DFT results

Mg2Pd in Fd-3m (r2SCAN structure) was studied in r²SCAN, where its G/A (ballistic) across (001) equals 0.446 ×10¹⁵ S/m², its G/A (ballistic) across (110) equals 0.452 ×10¹⁵ S/m² and its G/A (ballistic) across (111) equals 0.444 ×10¹⁵ S/m².
Within LAK, RuTiP in P-62m, hexagonal (remark: not checked against measurements; the lattice has imaginary phonons at 295 K in one or more functionals) is found to have a G/A (ballistic) across (0001) of 0.707 ×10¹⁵ S/m², a G/A (ballistic) across (10-10) of 0.326 ×10¹⁵ S/m², a G/A (ballistic) across (11-20) of 0.324 ×10¹⁵ S/m², a G/A (ballistic) across (10-11) of 0.628 ×10¹⁵ S/m² and a ballistic conductance per area, mean over all planes of 0.488 ×10¹⁵ S/m².